crystal & space group & functional & result \\
\hline
AsMg₆N₂Sb & Fm3̄m, no. 225 & r2SCAN & density 3.93 g/cm³; energy above competing phases 10 meV/atom; cohesive energy 3.34 eV/atom \\
AsFO₆Te₂ & Pmn2₁, no. 31 & r2SCAN+D4 & density 4.82 g/cm³; energy above competing phases 47 meV/atom \\
La₃Sc & Pm3̄m, no. 221 & r2SCAN+rVV10 & density 5.81 g/cm³; energy above competing phases 46 meV/atom; cohesive energy 4.18 eV/atom; states at Fermi level 1.13 per eV per atom \\
B₄TiV & P6/mmm, no. 191 & r2SCAN & density 4.84 g/cm³; energy above competing phases 4 meV/atom; cohesive energy 6.63 eV/atom; states at Fermi level 0.31 per eV per atom \\